Rb2NaCrI6 (space group C2/m) by r2SCAN+U+rVV10 -> net magnetic moment μ 0.00 μB/atom
BaLa2Ir (space group R3m) by r²SCAN -> net magnetic moment μ 0.00 μB/atom